According to LAK on r2SCAN geometries, Mn-substituted InGaZnO₄ (R3m, 11.1% of the Zn sublattice, 1.4×10²¹ cm⁻³) (crystalline, separate Ga and Zn layers, periodic dopants (q = 0), undoped r2SCAN cell, w/o SOC) (remark: not checked against measurements; the valence band edge is ill-defined) has a calculated mean energy of the third-lowest majority-spin Mn d level in the gap (above the valence band edge) of 1.70 eV, a calculated bottom of the third-lowest majority-spin Mn d level in the gap (above the valence band edge) of 1.66 eV, a calculated top of the third-lowest majority-spin Mn d level in the gap (above the valence band edge) of 1.72 eV, a filling of the third-lowest majority-spin Mn d level in the gap of 100 % and a share on Mn of the third-lowest majority-spin Mn d level in the gap of 71 %.